Crystal  Case  Functional  Remark  Result
a-InGaZnO (In:Ga:Zn = 2:3:1)  O atom (bonded to 1 In and 2 Ga; 2.62 Å from the defect) at interstitial H (charge -1; as a hydroxyl; nearest metals Ga at 2.3 Å, Zn at 2.5 Å, In at 2.6 Å, Ga at 3.1 Å and In at 3.1 Å)  r²SCAN  such values missed their lab check; a learned potential made the glass; metals trap two of the electrons, and in HSE06 such forms are almost never as stable as charge +1; includes a lasting rearrangement of the glass  ¹⁷O QCC (C_Q) 5.90 MHz; electric-field-gradient (EFG) asymmetry η 0.19
a-InGaZnO (In:Ga:Zn = 1:4:1)  O atom (bonded to 2 Ga and 2 Zn; 3.79 Å from the defect) at an O vacancy holding two H (charge +2; as one H on metal and a hydroxyl; the missing O was bonded to 3 Ga and 1 Zn; nearest metals Ga at 1.8 Å, Ga at 2.0 Å, Ga at 2.4 Å, Zn at 2.7 Å and Ga at 3.5 Å)  HSE06 on r²SCAN geometries  such values missed their lab check; a learned potential made the glass  ¹⁷O QCC (C_Q) -2.29 MHz
amorphous oxide of In and Ga in the atomic ratio 1:5  O atom (bonded to 2 In and 1 Ga at 1.90 to 2.26 Å), melt-quench model no. 6, without defects  LAK on r²SCAN geometries  such values missed their lab check; a learned potential made the glass  ¹⁷O QCC (C_Q) 4.54 MHz
amorphous oxide of Ga and Zn in the atomic ratio 5:1  O atom (bonded to 3 Ga; 3.10 Å from the defect) at interstitial H (charge -1; as a hydroxyl; nearest metals Ga at 2.5 Å, Zn at 2.5 Å, Ga at 2.6 Å, Ga at 2.7 Å and Ga at 2.9 Å)  LAK on r²SCAN geometries  such values missed their lab check; a learned potential made the glass; metals trap two of the electrons  ¹⁷O QCC (C_Q) 5.32 MHz
amorphous oxide of Ga and Zn in the atomic ratio 2:1  O atom (bonded to 2 Ga and 1 Zn at 1.80 to 2.00 Å), melt-quench model no. 3, without defects  r²SCAN with semicore states  such values missed their lab check; a learned potential made the glass  ¹⁷O QCC (C_Q) 5.97 MHz
amorphous oxide of In and Ga in the atomic ratio 2:1  O atom (bonded to 3 In; 1.54 Å from the defect) at an O vacancy (charge +2; the missing O was bonded to 3 In; nearest metals In at 1.8 Å, In at 2.1 Å, In at 2.5 Å, In at 3.3 Å and Ga at 3.3 Å)  r²SCAN  such values missed their lab check; a learned potential made the glass; includes a lasting rearrangement of the glass  ¹⁷O QCC (C_Q) 5.05 MHz; electric-field-gradient (EFG) asymmetry η 0.60
a-InGaZnO (In:Ga:Zn = 2:1:3)  O atom (neighbours In at 2.05 Å (which has 6 O), In at 2.07 Å (6 O), In at 2.29 Å (5 O), In at 2.50 Å (4 O); 3.19 Å from the defect) at an O vacancy holding one H (charge -1; as H on metal; the missing O was bonded to 2 In and 2 Zn; nearest metals In at 1.4 Å, In at 2.3 Å, Zn at 2.4 Å, Zn at 3.1 Å and Zn at 3.1 Å)  HSE06 on r²SCAN geometries  such values missed their lab check; a learned potential made the glass; it may ionize in a larger cell; metals trap two of the electrons, and in HSE06 such forms are almost never as stable as charge +1  ¹⁷O QCC (C_Q) 4.07 MHz; electric-field-gradient (EFG) asymmetry η 0.38
amorphous In-Ga oxide (In:Ga = 3:1)  O atom (bonded to 4 In; 2.94 Å from the defect) (the lower in coupling of 2 such) at an O vacancy holding two H (charge 0; as two H on metals; the missing O was bonded to 4 In; nearest metals In at 2.2 Å, In at 2.2 Å, In at 2.2 Å, In at 2.4 Å and In at 3.7 Å)  HSE06 on r²SCAN geometries  such values missed their lab check; a learned potential made the glass  ¹⁷O QCC (C_Q) -1.95 MHz
amorphous oxide of Ga and Zn in the atomic ratio 1:1  O atom (bonded to 3 Ga; 3.16 Å from the defect) at an O vacancy (charge 0; the missing O was bonded to 1 Ga and 2 Zn; nearest metals Ga at 1.5 Å, Zn at 1.6 Å, Zn at 1.7 Å, Zn at 3.5 Å and Zn at 3.6 Å)  HSE06 on r²SCAN geometries  such values missed their lab check; a learned potential made the glass  ¹⁷O QCC (C_Q) 6.05 MHz
amorphous Ga2O3  O atom (bonded to 3 Ga; 2.96 Å from the defect) at an O vacancy (charge 0; the missing O was bonded to 3 Ga; nearest metals Ga at 1.6 Å, Ga at 1.8 Å, Ga at 2.1 Å, Ga at 3.1 Å and Ga at 3.3 Å)  LAK on r²SCAN geometries  such values missed their lab check; a learned potential made the glass  ¹⁷O QCC (C_Q) 5.65 MHz
amorphous In-Ga oxide (In:Ga = 1:2)  O atom (bonded to 1 In and 3 Ga at 1.93 to 2.43 Å), defect-free, quenched sample 3  r²SCAN with semicore states  such values missed their lab check; a learned potential made the glass; the sign means little, as η is near 1  ¹⁷O QCC (C_Q) 2.86 MHz